DFT results

With GGA-PBE, we obtain for the neutral Vac_Ge defect (site 6 of 9) in Ge3Si (P3m1, trigonal) (48-atom supercell) a calculated gap between filled and empty levels of 0.000 eV.
With mBJ, we obtain for F substituting for O (site 3 of 4) in CsHSO4 (P21/c) (1 in 16) a calculated gap between filled and empty levels of 5.069 eV.
With HSE03, we obtain for ZnGeN2 (P3m1, trigonal) a calculated gap between filled and empty levels of 0.128 eV.
With DFT-LDA, we obtain for the neutral Sb_i defect in InGa5P5Sb (P3m1, trigonal) (36-atom supercell) a calculated gap between filled and empty levels of 0.000 eV.
With HSEsol, we obtain for the neutral F_i defect in GeSi3 (C2, monoclinic) (24-atom supercell) (remark: doubtful: the step to a band edge, which was taken from another method's bands, may not hold here) a calculated gap between filled and empty levels of 0.000 eV.
Calculations on the Ag_Cd defect in β-H2CdO2 (+1% biaxial strain in the (0001) plane (indexed on the ordered cell), 1 in 6) with PBE0@PBE yield a calculated gap between filled and empty levels of 2.660 eV, a net spin moment of the cell of 1 μB and a largest spin moment on one atom of 0.447 μB.
Calculations on the B_S defect in Bi3Te2S (P-3m1, trigonal) (doped with 25% boron) with r²SCAN yield a calculated gap between filled and empty levels of 0.000 eV.
With GFN1-xTB (tight binding), we obtain for the As_C defect in a sheet of C (1 in every 54 substituted) a calculated gap between filled and empty levels of 0.000 eV.
Calculations on RuNiGeSi (P21) with r2SCAN+rVV10 yield a calculated gap between filled and empty levels of 0.000 eV.
Calculations on Si substituting for Al in InGaAlAs3 (P3m1) (25% Si) with r2SCANh yield a calculated gap between filled and empty levels of 0.000 eV.
With DFT-LDA, we obtain for the neutral Vac_Te defect (site 1 of 2) in Cd6S3SeTe2 (P3m1, trigonal) (36-atom supercell) a calculated gap between filled and empty levels of 0.000 eV.
Calculations on Ag substituting for Cd (site 2 of 2) in CdZnO2 (P3m1) (1 in 8) with HSE06+D3(BJ) yield a calculated gap between filled and empty levels of 0.000 eV, a net spin moment of the cell of 1.013 μB and a largest spin moment on one atom of 0.290 μB.
Calculations on the Cl_Se defect (next to 1 Mg and 3 Zn) in MgZn2SeTe2 (Cm, monoclinic) (doped with 25% chlorine) with mBJ yield a calculated gap between filled and empty levels of 0.000 eV.
With r2SCAN+rVV10, we obtain for Sn3Si3Ge10 (Imm2, orthorhombic) a calculated gap between filled and empty levels of 0.016 eV.
With PBE+D3(BJ), we obtain for the neutral Mo_i defect in MoSSe (P-3m1, trigonal) (24-atom supercell) (remark: doubtful: the cell isn't fully relaxed) a calculated gap between filled and empty levels of 0.000 eV.
With DFT-LDA, we obtain for the C_Ge defect (site 4 of 4) in GeSi2 (Cm, monoclinic) (1 in every 12 substituted) a calculated gap between filled and empty levels of 0.023 eV.